Calculated properties

Task: estimate the vdW-DF2 result for Pd8Te in I4/mmm (-1% uniaxial strain along [001]).
Answer: calculated band gap 0.00 eV

Task: estimate the HSE06+D3 result for GaSeCl in P21/m.
Answer: calculated band gap 3.25 eV

Task: estimate the HSEsol result for CsZnAs in P63/mmc.
Answer: calculated band gap 1.02 eV

Q: What does evGW0@r2SCAN give for SrSnO3 in C2/m?
A: The calculated band gap is 4.27 eV.
As measured, SrSnO3 (Pnma) has a band gap of 4.16 eV.

Task: estimate the DFT-HSE06 result for Ca2Rh3Cd in R-3m.
Answer: calculated band gap 0.00 eV

Task: estimate the r2SCAN0 result for Sb2Se2Te in R3m (-0.5% uniaxial strain along [0001]) (remark: doubtful: the step to a band edge, which was taken from another method's bands, may not hold here).
Answer: calculated band gap 0.78 eV

Task: estimate the SCAN result for AuCuAl2Se4 in I-4.
Answer: calculated band gap 0.90 eV

Q: What does DFT-HSE06 give for Sc2ZrIn in P4/mmm (-2% biaxial strain in the (001) plane)?
A: The calculated band gap is 0.00 eV.